Calculated properties

tetragonal Co₈Sn (#139)
functional: SOGGA
DOS near E_F (about ±0.2 eV): 0.989 states/eV per atom
near-E_F spin polarization: -55.54 %
largest local magnetic moment (spin contribution): 1.425 μ_B

cubic BaCaAuAg (#216)
functional: hybrid DFT (HSE06)
DOS near E_F (about ±0.2 eV): 0.627 states/eV per atom
⟨v_F⟩: 5.670 10⁵ m/s
Voigt–Reuss–Hill shear modulus: 8.85 GPa
Young's modulus E in the Hill approximation: 24.25 GPa
elastic stiffness c11: 51.01 GPa
elastic stiffness c12: 21.00 GPa

tetragonal WRuIr₂ (#119)
functional: DFT-PBEsol
DOS near E_F (about ±0.2 eV): 0.728 states/eV per atom
⟨v_F⟩: 4.850 10⁵ m/s
Voigt–Reuss–Hill shear modulus: 217.5 GPa
Young's modulus E in the Hill approximation: 545.0 GPa
elastic stiffness c11: 572.9 GPa
elastic stiffness c12: 273.5 GPa

tetragonal DyRu₂P₂ (#139)
functional: PBEsol+SOC
DOS near E_F (about ±0.2 eV): 1.161 states/eV per atom
largest local magnetic moment (spin contribution): 4.520 μ_B
highest atom-resolved orbital moment m_L in absolute value: 2.672 μ_B

rhombohedral W₃Mo₃SnGe (#146), on the lattice of Nb3Mo3SnGe
functional: hybrid DFT (HSE06)
DOS near E_F (about ±0.2 eV): 0.441 states/eV per atom

trigonal Ga₂AlPN₂ (#156)
functional: DFT-PBEsol
DOS near E_F (about ±0.2 eV): 0.075 states/eV per atom
Voigt–Reuss–Hill shear modulus: 63.31 GPa
Young's modulus E in the Hill approximation: 163.2 GPa
elastic stiffness c11: 213.7 GPa
elastic stiffness c12: 82.82 GPa
elastic stiffness c13: 70.88 GPa

trigonal LaYCu₂Si₂ (#164)
functional: hybrid DFT (HSE06)
DOS near E_F (about ±0.2 eV): 0.211 states/eV per atom

orthorhombic WAl₂ (#63), at 6 GPa
functional: r2SCAN+rVV10+SOC
DOS near E_F (about ±0.2 eV): 0.242 states/eV per atom

BaAu2Al3 (P6/mmm)
functional: DFT (LDA)
DOS near E_F (about ±0.2 eV): 0.392 states/eV per atom

rhombohedral LaFeCo₂ (#166)
functional: DFT-PBEsol
DOS near E_F (about ±0.2 eV): 1.040 states/eV per atom
⟨v_F⟩: 2.404 10⁵ m/s
near-E_F spin polarization: -27.97 %
Voigt–Reuss–Hill shear modulus: 41.80 GPa
Young's modulus E in the Hill approximation: 110.7 GPa
elastic stiffness c11: 225.4 GPa

tetragonal Hf₃TiRh₂ (#99)
functional: SCAN
DOS near E_F (about ±0.2 eV): 0.631 states/eV per atom

orthorhombic Ti₂VMoN₂ (#44)
functional: TM
DOS near E_F (about ±0.2 eV): 0.699 states/eV per atom

monoclinic TaRh (#11)
functional: r2SCAN+SOC
DOS near E_F (about ±0.2 eV): 0.626 states/eV per atom
⟨v_F⟩: 4.684 10⁵ m/s

tetragonal Y₃Ru₂Au (#123), +3% uniaxial strain along [100], other dimensions held
functional: hybrid DFT (HSE06)
DOS near E_F (about ±0.2 eV): 0.437 states/eV per atom

D022 VNi₃, -0.8% uniaxial strain along [001]
functional: LAK
DOS near E_F (about ±0.2 eV): 0.578 states/eV per atom
⟨v_F⟩: 2.994 10⁵ m/s

orthorhombic CaMgAl (#74)
functional: DFT (r2SCAN)
DOS near E_F (about ±0.2 eV): 0.536 states/eV per atom
direction-averaged Drude plasma frequency: 5.261 eV
bulk resistivity × MFP, directional mean: 13.15 10⁻¹⁶ Ω m²